{"formula": "rhombohedral MgGa2HfO6", "sg": "R3", "xc": "MACE-MPA-0 (machine-learned potential)", "lowest optical-branch frequency at the BZ center (negative for an imaginary mode) [cm^-1]": 119.7}